When At6Rb2Te (No. 87) is calculated with r²SCAN+SOC, the calculated band gap is 0.9 eV.
When a neutral Sc vacancy (V_Sc) in AsO3Sc (No. 160) (35 atoms per supercell) is calculated with DFT-HSE06, the calculated widest gap near the Fermi level is 4.267 eV, the calculated gap between filled and empty levels is 0.452 eV, the net spin moment of the cell is 1 μB and the largest spin moment on one atom is 0.184 μB.
When the (1 0 0) surface of InS2Se2Ta2 (No. 44) (d_slab = 5.1 Å) is calculated with DFT-r2SCAN, the surface energy is 0.9 J/m2.
We ran DFT-HSE06 on a substitutional In impurity at the Zn site (In_Zn) in AsBa2NZn (No. 11) (substituted fraction x = 1/8) and found that its substitution energy is 1.1 eV.
We ran r²SCAN+rVV10 on a substitutional C impurity at the N site (C_N) (next to 4 Hf and 2 Zr) in Hf2ZrTiN4 (hafnium zirconium titanium nitride) (No. 123) (substituted fraction x = 1/16) and found that its substitution energy is 1.5 eV.
We ran DFT-r2SCAN on the (1 1 0) surface of CrTaC2 (chromium tantalum carbide) (No. 123) (d_slab = 8.6 Å) and found that its density of states within about 0.2 eV of the Fermi level is 0.449 states/eV per atom, its spin polarisation near the Fermi level is 54.05 % and its largest spin moment on one atom is 2.473 μB.
When a neutral Cs vacancy in CsLaSTe (R3m) (28-atom cell) is calculated with DFT-r2SCAN (remark: doubtful: the moment doesn't fit the electron count, so bands are partly filled on this k-mesh), the net spin moment of the cell is 0.554 μB and the largest spin moment on one atom is 0.072 μB.
When intermetallic NiPdCuSn (No. 216) is calculated with DFT-PBEsol, the density of states within about 0.4 eV of the Fermi level is 0.513 states/eV per atom and the energy of mixing from Ni2CuSn and Pd2CuSn in the Fm-3m structure is 39.03 meV/atom.
When a neutral In vacancy in AuAg6In2 (C2/m) (36-atom cell) is calculated with DFT-HSE06, the density of states within about 0.4 eV of the Fermi level is 0.255 states/eV per atom.
When the (1 1 0) surface of intermetallic HfTi3Cu2 (No. 99) (d_slab = 6.3 Å) is calculated with HISS (remark: doubtful: it includes the strain energy of another functional's geometry), the surface energy is 2.3 J/m2.
We ran DFT-PBEsol on intermetallic Ce3YAg8In4 (No. 221) and found that its volume is 21 Å³/atom.
We ran PET-OMAD-S (machine-learned potential) on Zr2Ti3C5 (zirconium titanium carbide) (No. 71) and found that its volume is 11 Å³/atom.
We ran TASK on a neutral native Br interstitial (Br_i) in Br6KNaTe (No. 149) (27 atoms per supercell) and found that its net spin moment of the cell is 1 μB and its largest spin moment on one atom is 0.395 μB.
When the (1 1 0) surface of intermetallic FePt4Pd4 (No. 139) (d_slab = 11.6 Å) is calculated with EAM (force field), the surface energy is 1.8 J/m2.
We ran rVV10 on a two-dimensional crystal of Zr3VS8 (zirconium vanadium sulfide) (No. 166) (2-layer slab) and found that its cleavage energy is 0.4 J/m2.
We ran DFT-r2SCAN on the (100) surface of Sr4SbTe2Cl (I4/mmm) (13.0 Å film) and found that its surface energy is 0.3 J/m2.